First-principles data

In5Sn6 in C2/m, 119Sn Mössbauer parameters by r²SCAN -> mean isomer shift against CaSnO3 or SnO2 2.60 mm/s
CoSn2 in C2/m, 119Sn Mössbauer parameters by r²SCAN -> mean isomer shift against CaSnO3 or SnO2 2.12 mm/s
Y2Pt3Sn5 in Ibam, 119Sn Mössbauer parameters by r²SCAN -> mean isomer shift against CaSnO3 or SnO2 1.76 mm/s
Sr2PdCu3Sn4 in P-4m2, 119Sn Mössbauer spectrum by r²SCAN -> mean isomer shift against CaSnO3 or SnO2 1.93 mm/s